Task: estimate the MGGAC result for NbIrGa5 [P4/mmm, #123] (P = 5 GPa).
Answer: DOS near EF (about ±0.2 eV) 0.442 states/eV per atom

Q: What does rev-vdW-DF2 give for 1T-VTe2?
A: The DOS near EF (about ±0.2 eV) is 0.741 states/eV per atom, the avg. Fermi velocity vF is 2.863 10⁵ m/s, the spin polarization near EF is 6.45 %, the maximum local spin moment is 0.787 Bohr magnetons and the orbital magnetic moment μL of the most magnetic species is -0.010 Bohr magnetons.

Task: estimate the DFT-PBEsol result for Mo2Co3Si4 [Imm2, #44].
Answer: DOS near EF (about ±0.2 eV) 0.777 states/eV per atom

Q: What does DFT-PBEsol give for Mn2NbS4 [C2/m]?
A: The DOS near EF (about ±0.2 eV) is 0.639 states/eV per atom, the spin polarization near EF is -20.86 % and the maximum local spin moment is 2.139 Bohr magnetons.

Task: estimate the DFT-r2SCAN result for Ni7Cu2 [P-31m, #162] (P = 4 GPa).
Answer: DOS near EF (about ±0.2 eV) 1.066 states/eV per atom, spin polarization near EF -70.04 % and maximum local spin moment 0.696 Bohr magnetons

Q: What does optB86b-vdW give for Ba2IrO6 [Fm-3m, #225] (+3% (110) biaxial strain)?
A: The DOS near EF (about ±0.2 eV) is 0.651 states/eV per atom.

Task: estimate the DFT-PBEsol result for Cu7Ge [Fm-3m] (remark: doubtful).
Answer: DOS near EF (about ±0.2 eV) 0.286 states/eV per atom

Task: estimate the DFT-r2SCAN result for Bi5As4Te [Immm, #71].
Answer: DOS near EF (about ±0.2 eV) 0.365 states/eV per atom

Q: What does DFT-r2SCAN give for FeIr4In3 [P4/mmm, #123] (-1.2% (001) biaxial strain)?
A: The DOS near EF (about ±0.2 eV) is 0.353 states/eV per atom, the spin polarization near EF is -23.92 %, the maximum local spin moment is 3.489 Bohr magnetons, the orbital magnetic moment μL of the most magnetic species is 0.109 Bohr magnetons, the strain-induced change in total energy is 2.534 meV atom⁻¹ and the mean in-plane stress σ∥ (positive = tensile) is -2.154 GPa.

Task: estimate the DFT-PBEsol result for V2PdLi [P4/mmm, #123].
Answer: DOS near EF (about ±0.2 eV) 1.008 states/eV per atom

Task: estimate the LDA (VWN) result for EuPdGe3 [I4mm, #107] (remark: doubtful: the average over energy may be far from the value at the Fermi level itself, and can even change the other way).
Answer: DOS near EF (about ±0.2 eV) 0.696 states/eV per atom and spin polarization near EF 51.05 %

Task: estimate the r2SCAN-L result for Zr3AlN [Cmcm, #63] (uniaxial [010] strain of +3%).
Answer: DOS near EF (about ±0.2 eV) 0.604 states/eV per atom

Task: estimate the DFT-HSE06 result for NbTa2Fe3 [P4/mmm, #123].
Answer: DOS near EF (about ±0.2 eV) 0.517 states/eV per atom, spin polarization near EF 31.35 % and maximum local spin moment 2.706 Bohr magnetons

Q: What does WC give for ZrCo5 [P6/mmm, #191]?
A: The DOS near EF (about ±0.2 eV) is 1.462 states/eV per atom, the spin polarization near EF is -68.33 % and the maximum local spin moment is 1.408 Bohr magnetons.

Q: What does rev-vdW-DF2 give for L12-ordered AgCu3?
A: The DOS near EF (about ±0.2 eV) is 0.308 states/eV per atom, the GH is 44.48 GPa, the modulus of elasticity (Hill average) is 120.0 GPa, the elastic stiffness c11 is 164.6 GPa, the elastic stiffness c12 is 117.0 GPa and the elastic stiffness c44 is 67.54 GPa.

Q: What does rVV10 give for MgNi5 [Cmmm, #65]?
A: The DOS near EF (about ±0.2 eV) is 1.267 states/eV per atom, the spin polarization near EF is -61.90 %, the maximum local spin moment is 0.456 Bohr magnetons, the magneto-crystalline anisotropy energy per atom (positive values indicate an easy axis) is -0.002 meV atom⁻¹, the MAE density (easy axis if positive) is -0.023 MJ/m³ and the orbital magnetic moment μL of the most magnetic species is 0.038 Bohr magnetons.

Q: What does MS1 give for NbAuGa [P6_3/mmc, #194]?
A: The DOS near EF (about ±0.2 eV) is 0.581 states/eV per atom.

Task: estimate the DFT-HSE06 result for In2SiSTe2 [P3m1].
Answer: DOS near EF (about ±0.2 eV) 0.156 states/eV per atom

Q: What does DFT-PBEsol give for BaRuN3 [Cmcm, #63]?
A: The DOS near EF (about ±0.2 eV) is 0.325 states/eV per atom and the total energy with respect to the Pmc21 structure is -55.90 meV atom⁻¹.

Q: What does HSE06+D3(BJ) give for AgF2 [Immm] (+1.5% biaxial strain in the (010) plane) (remark: doubtful: the run may have ended in a false, metastable or unconverged electronic or spin state)?
A: The DOS near EF (about ±0.2 eV) is 0.150 states/eV per atom.

Task: estimate the MS-B86bl result for PtTa2Te6 [C2/m, #12] (with the lattice vectors of PtV2Te6).
Answer: DOS near EF (about ±0.2 eV) 0.496 states/eV per atom

Q: What does DFT (LDA) give for MoCu5 [Cmmm] (on the lattice of MoNi5)?
A: The DOS near EF (about ±0.2 eV) is 0.924 states/eV per atom.

Q: What does DFT-r2SCAN give for Sr2CdGeN [P2_1/m, #11] (-3% (001) biaxial strain, out-of-plane dimension fixed)?
A: The DOS near EF (about ±0.2 eV) is 0.411 states/eV per atom and the mean in-plane stress σ∥ (positive = tensile) is -4.235 GPa.

Task: estimate the r2SCAN+D3(BJ)-ATM result for Hf2C [P-3m1, #164] (with the lattice vectors of Nb2C).
Answer: DOS near EF (about ±0.2 eV) 0.468 states/eV per atom and avg. Fermi velocity vF 3.841 10⁵ m/s